DFT results

Q: What does rev-vdW-DF2 give for cyclo[C(C(C)(CH3))CHCHC(CH2)CHCH]* on Ru(0001)?
A: The shortest C-Ru distance (adsorbate C, surface Ru) is 2.00 angstrom and the maximum C-C bond length within the adsorbate is 1.51 angstrom.